According to PBE0-D3(BJ)//ωB97X-D3(BJ), the gas-phase dissociation RhH2F → RhH2 + F (remark: not checked against measurements; a species has a lower, rearranged form) has a dissociation energy at 0 K of 3.52 eV.
At the PBE0-D3(BJ)//ωB97X-D3(BJ) level, the dissociation of VCl3(NCO) into VCl2(NCO) and Cl in the gas phase (remark: not checked against measurements) shows a dissociation energy at 0 K of 3.08 eV.